crystal, space group, case, functional, remark, specific surface energy [J/m^2]
CoFe2Mn2, R-3m, "(10-11) facet, 6.3 Å slab", MACE-MPA-0 (machine-learned potential), -, 2.89
Sc3Se2Si, C2/c, "(010) facet, 17.2 Å slab", PBEsol, -, 1.57
AgAl4Cu, P3m1, "(11-20) facet, 4.2 Å slab", HISS, doubtful: it includes the strain energy of another functional's geometry, 1.06
MoO4Ta, I4_1md, "(100) facet, 10.3 Å slab", PBEsol+U, doubtful: it includes the strain energy of another functional's geometry, 1.42
C2InSbV4, P-6m2, "(11-20) facet, 4.6 Å slab", PBEsol, -, 2.19
As2SSc3, P-3m1, "(10-10) facet, 6.5 Å slab", r²SCAN+D3(BJ), -, 2.20
YPd2Ga, Pnma, "(100) surface, 7.3 Å film", PBEsol, -, 1.69
In2TeSe, R-3m, "(11-20) surface, 6.4 Å film", LDA, doubtful: it includes the strain energy of another functional's geometry, 0.50
KCrOsO6, P312, "(11-20) surface, 5.1 Å film", PBEsol, not the ground state, -0.05
PSr2, R-3m, "(11-20) facet, 8.9 Å slab", HSE06, doubtful: it includes the strain energy of another functional's geometry, 0.58
L12 AgPt3, Pm-3m, "(311) facet, 5.9 Å slab", HSEsol, doubtful: it includes the strain energy of another functional's geometry, 1.98
Al4Co2Rh, R-3m, "(11-20) facet, 10.2 Å slab", HSE06, doubtful: it includes the strain energy of another functional's geometry, 1.98
TaMo10, C2/m, "(110) surface, 4.1 Å film", PBEsol, -, 3.31
Br4Cs2I2Tc, I4/mmm, "(101) facet, 12.4 Å slab", PBEsol, -, 0.08
Pb7S3Se4, C2/m, "(100) surface, 8.6 Å film", LDA, doubtful: it includes the strain energy of another functional's geometry, 0.54
BiKSr, P6_3/mmc, "(10-10) facet, 10.2 Å slab", PBEsol, -, 0.80
CaZn2AlSi, I-4m2, "(100) surface, 10.0 Å film", PBEsol, -, 1.03
Hg2SiTe4, I-42m, "(101) facet, 11.1 Å slab", HISS, doubtful: it includes the strain energy of another functional's geometry, 0.14
Al2NiSr, R3m, "(11-20) facet, 8.4 Å slab", r²SCAN+rVV10, -, 1.17
HgMgTe2, Pmn2_1, "(100) facet, 4.6 Å slab", PBEsol, -, 0.23
KScS2, R-3m, "(11-20) surface, 7.6 Å film", HSE06, -, 0.55
BeCdSe2, Pmc2_1, "(110) facet, 13.5 Å slab", PET-OMat-S (machine-learned potential), -, 0.23
FeGaHfIr, F-43m, "(110) facet, 4.3 Å slab", PBEsol, -, 2.05
AlNNiSc, P4/nmm, "(101) facet, 9.4 Å slab", SevenNet-0 (machine-learned potential), -, 1.28